Simulation summary

La2Mg4RhAg (Amm2); r2SCAN; high-energy cut-off of the phonon spectrum: 33 meV
Ca3Ge4Ir4 (I-43m, no. 217); PBEsol + spin-orbit coupling; high-energy cut-off of the phonon spectrum: 40 meV
AlGa4Rh (I4/mcm, no. 140); r2SCAN; high-energy cut-off of the phonon spectrum: 53 meV
rock-salt YBi (Fm-3m); PBEsol + spin-orbit coupling; high-energy cut-off of the phonon spectrum: 20 meV
RuSiTb (Pnma, no. 62); r2SCAN; high-energy cut-off of the phonon spectrum: 45 meV
PbS (Pnma, no. 62), holes; PBEsol on HSE06 bands + spin-orbit coupling; high-energy cut-off of the phonon spectrum: 31 meV
La3PbC (Pm-3m); PBEsol + spin-orbit coupling; high-energy cut-off of the phonon spectrum: 48 meV
N3YZr2 (I4/mmm, no. 139); r2SCAN; high-energy cut-off of the phonon spectrum: 74 meV
C14 Laves phase CsNa2 (P63/mmc, no. 194); r2SCAN; high-energy cut-off of the phonon spectrum: 13 meV
Lu3NiGa5 (P-62m); r2SCAN; high-energy cut-off of the phonon spectrum: 28 meV
Ga2MgNi (Cmcm, no. 63); r2SCAN; high-energy cut-off of the phonon spectrum: 35 meV
Ba2CuIr (R3m, no. 160); PBEsol + spin-orbit coupling; high-energy cut-off of the phonon spectrum: 25 meV